Simulation summary

At the SevenNet-l3i5 (machine-learned potential) level, B5NPSb3 [Cm] shows a volume of 15 Å³/atom. According to PET-OMat-S (machine-learned potential), HfCr4Ga3 [P4/mmm] has a bulk modulus of 112 GPa.